Simulation summary

Formula  System  Method  Shortest bond length of Er at its most favorable position at the domain wall [Å]  q_Bader(Er) at the most stable domain-wall site [e]  Shortest bond length of Er in the energetically favoured domain [Å]  QTAIM (Bader) net charge of Er in its favored domain [e]
Er in place of Hf at the 180° domain wall on (010) in polar orthorhombic (Pca21) Hf0.5Zr0.5O2  with the tetragonal pattern reversed and the polar layers in register, which is locally Pbca, cations ordered in planes that alternate along c, charge -1, defect at (0, 0, 0) of the non-polar parent's cell, one defect per 53 Å² of wall  r²SCAN+rVV10  2.16  2.21  2.15  2.21